Calculated properties

r²SCAN+rVV10 predicts that Rb2BeSiTe2Se2 (space group Fdd2, orthorhombic) has an energy of formation of -0.87 eV/atom.
MS2 predicts that Ir5Si3 (space group R-3m, rhombohedral) has a density of 15.33 g/cm³ and a states at Fermi level of 0.36 per eV per atom.
an optimally tuned hybrid (PBE-based, with a spin-orbit correction) gives LiSr2BiSe (space group P6_3/mmc, hexagonal) a theoretical excess of the least direct gap over the band gap, by the optimally tuned hybrid of 0.21 eV.
r²SCAN+rVV10 predicts that Ta37As5Se12 (space group P4mm, tetragonal) has a theoretical band gap of 0.00 eV.
r²SCAN+rVV10 gives CaMgCd2S4 (space group Pc, monoclinic) a volume of 25.6 Å³/atom.
r2SCAN predicts that the (10-11) facet of ordered Sc1.5Al0.5N (space group P6_3/mmc, hexagonal) has a surface energy of 1.55 J/m2.
r2SCAN gives Zr2Be2Sb (space group R-3m, rhombohedral) a density of 5.97 g/cm³, an energy above competing phases of 179 meV/atom, a cohesive energy of 4.71 eV/atom and a states at Fermi level of 0.68 per eV per atom.
HSE06 gives MgAl4SiAs6 (space group I-42d) a theoretical least direct gap of 2.01 eV and a theoretical band gap with spin-orbit coupling of 1.93 eV.
r²SCAN+rVV10 gives LiAl5As4Te2 (space group Pmc2_1, orthorhombic) a shear modulus of 22 GPa and a Young's modulus of 58 GPa.
r2SCAN gives the (101) facet of WSi2 (tungsten silicide) (space group Fddd, orthorhombic) a surface energy of 1.75 J/m2.
r²SCAN+U+rVV10 gives the (10-1) facet of TlFe(CO3)(TeO3) (space group P1, triclinic) (remark: may be polar) a surface energy of 0.45 J/m2.
r²SCAN+rVV10 predicts that the (010) facet of Dy2NCl3 (space group Pbcn, orthorhombic) has a surface energy of 0.59 J/m2.
HSEsol predicts that Mg11Hg4SnTe16 (space group I-42m, tetragonal) has an energy of formation of -0.74 eV/atom.
r2SCAN gives the (210) surface of Ta3Ru8Al5 (space group Pm-3m) a surface energy of 3.06 J/m2.
r2SCAN gives the (010) facet of Ti3Pt2CuInSn2 (space group Imm2, orthorhombic) a surface energy of 1.77 J/m2.
Experimentally, CoSbS (Pbca) has a band gap of 0.69 eV (undoped, from high-temperature resistivity, Arrhenius fit of resistivity). HSE06 predicts that CoSbS (cobalt sulfoantimonide) (space group P2_13, cubic) has a theoretical least direct gap of 1.58 eV.